Calculated properties

compound & symmetry & case & functional & remark & result \\
\hline
Cu at the coincidence interface of Rh(111) with Si-terminated 3C-SiC(111) & - & one solute atom per 0.75 nm², matched at 4:3 surface cells, rotated by 30°, SiC strained by 0.7% and 0.7% & DFT-PBEsol & not checked against measurements; an idealized interface, with no sites tried inside the SiC & segregation energy at the preferred site with respect to the substitutional position in bulk Rh (negative = exothermic) -0.21 eV \\
ordered In$_{0.125}$Al$_{0.875}$N & Cm & Cd on the Al site, chemically ordered alloy, 2a site, 4 N neighbors, mean bond length 1.91 Å & DFT-r2SCAN & - & minimum Cd–N interatomic distance in charge state 0 2.16 Å; off-center displacement of Cd (charge state 0) 0.08 Å; minimum Cd–N interatomic distance in charge state -1 2.20 Å; off-center displacement of Cd (charge state -1) 0.04 Å \\
the gas-phase dissociative ionization e⁻ + ZrCp2Cl → ZrCp2 + Cl⁺ + 2 e⁻ & - & - & r²SCAN-D4//ωB97X-D3(BJ) & not checked against measurements & thermochemical onset at 0 K 18.24 eV \\
gas-phase ion-pair formation e⁻ + Rh(acac)(C2H4) → Rh(acac)⁻ + C2H4⁺ + e⁻ & - & acac: acetylacetonato & r²SCAN-D4//ωB97X-D3(BJ) & not checked against measurements; a ground state's spin is unsure & thermochemical onset at 0 K 11.55 eV \\